DFT results

vanadium boride VB [P2_1/m, monoclinic]; r2SCAN; mass per unit volume 5.703 g/cm^3; average nearest-neighbour interatomic distance 2.007 Å; mean V–neighbor distance (7 nearest neighbors) 2.251 Å; vs observed: VB (Cmcm): density 5.6 g/cm³
intermetallic MgAgPdAl2 [P-1, triclinic]; r2SCAN; mass per unit volume 5.840 g/cm^3; average nearest-neighbour interatomic distance 2.629 Å; unit-cell parameter a 5.279 Å; length of lattice vector b 5.289 Å; c 6.866 Å; mean Ag–neighbor distance (11 nearest neighbors) 2.848 Å